Calculated properties

Calculations on an ultrathin sheet of WMoTe4 (+1% biaxial strain in its plane) with GGA-PBEsol (remark: without LO-TO splitting) yield a top zone-centre optical mode of 285 cm⁻¹.
With GGA-PBEsol, we obtain for Pb2O3 in Cmcm (+2% uniaxial strain along [100], other dimensions held) an average nearest-neighbor distance of 2.254 Å, a shortest Pb–neighbor distance in the first coordination shell of 2.213 Å and a longest Pb–X distance (X = first-shell neighbor) of 2.935 Å.
With HSEsol, we obtain for Sc2InGaS6 in R3 a calculated direct gap Eg,dir of 2.457 eV.
Calculations on Sr4PdO6 in R-3c (on the lattice of Ca4PdO6) with GGA-PBE yield a total (electronic + ionic) dielectric constant of 11.5.
Calculations on AlSb in R-3m, no. 166 (at 2 GPa) with GGA-PBEsol yield a lowest ω_opt(Γ) (< 0 if imaginary) of 68.44 cm⁻¹.
With GGA-PBE, we obtain for Y2Ag2MgSn in P3m1, no. 156 an atomic volume of 24.2 Å3/atom.
Calculations on W2Mo2Se7Te in P3m1, no. 156 with GFN1-xTB (tight binding) (remark: doubtful: it relaxed to a cell whose proportions differ from the given one's by over 8%) yield a calculated direct gap Eg,dir of 1.251 eV.
Calculations on Fe2Co2Ni in R3m, no. 160 (-1.5% uniaxial strain along [11-20]) with MEAM (force field) yield a strain energy of 1.707 meV/atom and a uniaxial tensile stress (negative in compression) of -3.300 GPa.